Computed values

Crystal & Case & Theory & Vacuum work function [eV] & experiment \\
\hline
bcc Sr & (001) surface, 16.3-Å-thick slab & DFT (LDA) & 2.65 & Sr (phase not stated): work function = 2.59 eV (polycrystal, less well substantiated, thermionic) \\